Computed values

r²SCAN run on hexagonal gallium nitride, defect pair of a fluorine-for-nitrogen substitution and a germanium-for-gallium substitution, spin magnetic moments of 0 and 1 μB in charge states +3 and +2, respectively (remark: one charge is never the lowest (negative U); the pair isn't bound at some charges) finished: offset ΔQ of the potential energy curve minima for charge states +3 and +2 = 3.83 amu^½ Å, maximum displacement of any atom between the q = +3 and q = +2 geometries = 0.76 Å
LAK on r2SCAN geometries run on AlSb (F-43m) with C replacing 3.12% of the Sb atoms (5.4×10²⁰ cm⁻³), periodic doping, neutral charge state, lattice vectors held at pristine r2SCAN+rVV10 values, SOC off (remark: not checked against measurements) finished: free holes per dopant = 1
RPBE on rescaled r2SCAN geometries run on titanium disilicide (TiSi2) (space group Cmcm), freestanding 2.93-nm-thick (010)-oriented thin film, 21-atomic-layer slab, Si-terminated on both sides, unrelaxed spacing of 1.99 Å to the subsurface Ti layer (remark: not checked against measurements) finished: excess energy with respect to bulk at 0 K with diamond-cubic silicon as the reference for surplus atoms = 0.096 eV/atom, E_excess/A_nominal at 0 K (surplus atoms vs. diamond Si) = 1.56 J/m2
r2SCAN+rVV10 run on HfO2 in the monoclinic P21/c phase, Sc substituting on 6.25% of cation sites and H on 3.12% of anion sites, stress-free, Hf30Sc2O62H2 SQS supercell, one configuration finished: CN_eff(Sc) = 6.8, mean Sc bond length = 2.143 Å, CN_eff(Hf) = 6.7, mean Hf bond length = 2.123 Å, CN_eff(O) = 3.5, mean O bond length = 2.125 Å
B3LYP-D4/C-PCM with no outer waters run on [PtI(H2O)3]⁺ in aqueous solution, square-planar geometry, singlet state finished: highest ν_harm = 3778 cm^-1
r2SCAN+rVV10 run on amorphous SiO2 slab bearing 4.1 OH per square nanometer of surface, band of the O-H stretch of weakly hydrogen-bonded OH bonded to Hf and Si (one mode per cell) at the reacting site after the step (O)2HfCl2* + H2O → (O)2HfCl(OH)* + HCl (earlier: HfCl4 binds at O-H and loses Cl as HCl, then the grafted group loses Cl as HCl to another O-H), cell covering 1.5 square nanometres (remark: such values missed their lab check in r2SCAN+rVV10; one small patch, and a learned potential made the glass; the product may have lower forms; rough for a hydrogen-bonded group) finished: anharmonic frequency (Morse estimate) = 3444 cm^-1
GGA-PBEsol run on rhodium (Rh) (space group Fm-3m), aluminum impurity atom on the (111) facet, unreconstructed stepped (332) surface, 12.3 Å wide terraces, close-packed B steps with triangular microfacets, one first-layer Rh at the terrace center replaced by Al every 8.0 Å parallel to the step (remark: converged only to about 0.04 eV) finished: work function minus that of the bare surface = 0.05 eV
LAK on r2SCAN geometries run on a-InGaZnO (In:Ga:Zn = 2:1:2), In atom (bonded to 4 O; to 5 O without the defect; 2.44 Å from the defect) at an O vacancy (charge +2; the missing O was bonded to 2 In, 1 Ga and 1 Zn; nearest metals Ga at 2.1 Å, Zn at 2.4 Å, In at 2.4 Å, In at 2.7 Å and Ga at 3.0 Å) (remark: such values missed their lab check, which had only other elements; a learned potential made the glass; includes a lasting rearrangement of the glass) finished: quadrupole coupling constant C_Q of ¹¹⁵In = 226 MHz
r2SCAN+rVV10 run on Se-substituted zinc blende ZnO (4.17% of anion sites), no applied stress or strain, modeled with a Zn48O46Se2 cell (remark: not checked against measurements) finished: cell length a = 4.581 Å
rev-vdW-DF2 run on rutile GeO2, clean (110) surface, ordered monolayer of the alcohol C18H38O (R-OH → RO* + H*, R = octadecyl, H* on a surface anion) (remark: not checked against measurements; sensitive to the slab's thickness; a small difference, which magnifies errors; at one density or more, protons moved, so the layer isn't quite the equation's product) finished: differential reaction energy per molecule from 2.80 to 3.74 molecules/nm² (negative = favorable) = -2.8 eV, differential reaction energy per molecule from 3.74 to 4.20 molecules/nm² (negative = favorable) = -1.2 eV
ωB97M-V//ωB97X-D3(BJ) run on gaseous Cu(allyl), name: (allyl)copper finished: energy of the relaxed anion relative to the anion at the neutral geometry = -0.03 eV
RPBE on r2SCAN geometries run on TiRu (space group Pm-3m), scandium diffusion via vacancies, initial configuration Sc on Ru site plus V(Ru), ground-state pair has Sc shifted to the Ti site (remark: not checked against measurements; a structure wasn't relaxed in its final electronic state; may not be converged with the cell's size; the host rearranges differently round the pair and the lone vacancy) finished: E_b(solute–vacancy), with E_b > 0 for attraction = 0.55 eV